Relaxed structures from a DFT study of the gas-phase protolysis TiH2Br2 + H2 → TiH3Br + HBr

They can include metastable forms and fragments. Learned potentials proposed many of the starting structures.

The products' complex (2 Br, 4 H and 1 Ti atoms, singlet), relaxed in ωB97X-D3(BJ):
7
pbc="F F F"
Ti 0.617 0.189 0.168
Br 2.886 0.524 0.521
Br -2.074 0.059 -0.055
H 0.486 0.245 -1.511
H -0.071 1.452 1.062
H 0.382 -1.387 0.715
H -2.226 -1.081 -0.9
